| crystal | symmetry | functional | frequency of the lowest Γ-point optical mode (negative values denote imaginary frequencies) [1/cm] |
|---|---|---|---|
| ZnRh2Y3Mg3 | P-62m | DFT-PBEsol | 93.71 |